- tantalum iron phosphide (TaFeP) (space group Pnma, no. 62): r2SCAN meta-GGA density of states within about 0.4 eV of the Fermi energy 0.363 states/eV per atom
- SnMg3Ge5P6 (space group Cm, no. 8): HSE06 hybrid DFT density of states within about 0.4 eV of the Fermi energy 0.194 states/eV per atom
- HoPo (space group I4/mmm), +3% biaxial strain in the (001) plane, other dimensions held: DFT-LDA density of states within about 0.4 eV of the Fermi energy 5.044 states/eV per atom, highest spin moment of any atom 3.296 μ_B
- lanthanum silver oxide (LaAg3O4) (space group Pm-3n, no. 223): TM density of states within about 0.4 eV of the Fermi energy 0.340 states/eV per atom
- Pd3ZrTe2Se6 (space group P1, no. 1): DFT (PBEsol) density of states within about 0.4 eV of the Fermi energy 0.396 states/eV per atom
- PtPd5Ni6 (space group Pmm2): r2SCAN meta-GGA density of states within about 0.4 eV of the Fermi energy 1.165 states/eV per atom, near-E_F spin polarization -68.64 %, highest spin moment of any atom 0.974 μ_B
- Ir-Cu compound IrCu11 (space group C2/m, no. 12): r²SCAN+rVV10 density of states within about 0.4 eV of the Fermi energy 0.367 states/eV per atom
- HfZr2Mg3 (space group I4/mmm), -2% biaxial strain in the (110) plane: DFT (PBEsol) density of states within about 0.4 eV of the Fermi energy 0.751 states/eV per atom, energy relative to the unstrained structure 1.992 meV/atom, direction-averaged in-plane stress σ_ip (positive for tension) -0.748 GPa
- Nb-Cu-Co-Al compound NbCu2CoAl2 (space group Pmma, no. 51): r²SCAN+rVV10 density of states within about 0.4 eV of the Fermi energy 0.534 states/eV per atom
- zirconium tungsten titanium carbide (Zr2W3TiC6) (space group P4mm, no. 99): r²SCAN-L density of states within about 0.4 eV of the Fermi energy 0.390 states/eV per atom
- CoAg2GeSe4 (space group Pmn2_1, no. 31), UUDD spin arrangement: DFT (PBEsol) density of states within about 0.4 eV of the Fermi energy 0.473 states/eV per atom, highest spin moment of any atom 1.838 μ_B, ΔE with respect to the parallel-spin start -22.29 meV per Co atom
- ruthenium cobalt lead oxide (RuCoPbO6) (space group P-31c, no. 163): DFT (PBEsol) density of states within about 0.4 eV of the Fermi energy 0.566 states/eV per atom, near-E_F spin polarization 12.46 %, highest spin moment of any atom 0.647 μ_B, energy relative to the ordered P312 structure -0.508 meV/atom
- iridium cobalt palladium silicide (Ir2CoPdSi2) (space group P3m1, no. 156), ε_biax = -2% in the (0001) plane: SOGGA density of states within about 0.4 eV of the Fermi energy 0.628 states/eV per atom, near-E_F spin polarization -26.15 %, highest spin moment of any atom 1.114 μ_B, energy relative to the unstrained structure 14.32 meV/atom, direction-averaged in-plane stress σ_ip (positive for tension) -8.828 GPa
- Ag4Cu2Sn2SOTe6 (space group Cm): r2SCAN meta-GGA density of states within about 0.4 eV of the Fermi energy 0.400 states/eV per atom
- C10Br22 (space group P-1, no. 2): r2SCAN meta-GGA density of states within about 0.4 eV of the Fermi energy 0.160 states/eV per atom
- NbW3Se6Te2 (space group P-6m2): r²SCAN+rVV10 density of states within about 0.4 eV of the Fermi energy 0.252 states/eV per atom